formula, system, theory, remark, result
vacuum-separated Hf0.5Zr0.5O2 (001) slab containing 6 cation planes and constructed from the antipolar orthorhombic structure (space group Pbca), "indexed on a 10.0 × 5.2 × 5.1 Å cell, Hf and Zr in alternate planes, bare, doped with 1 Ge for Hf per 53 Å² cell, dopants in the outermost cation layer", LDA on r2SCAN+rVV10 geometries, not checked against measurements, "solution energy (rutile GeO2 consumed, monoclinic HfO2 formed) -0.122 eV per Ge; ΔE_vac(doped) − ΔE_vac(undoped) with ΔE_vac taken as dopant-side face minus far face 0.21 eV"
unsupported 6-cation-layer slab model of the rutile (P42/mnm) TiO2 (110) surface, "2×1 cell with bare faces: 1 Ge substituted for Ti, 38 Å² cell, dopant layer = 2nd cation layer from the surface", one-shot HSE06 on r2SCAN+rVV10 orbitals and geometries, not checked against measurements, solution energy (taking up rutile GeO2 and giving off rutile TiO2) 0.336 eV per Ge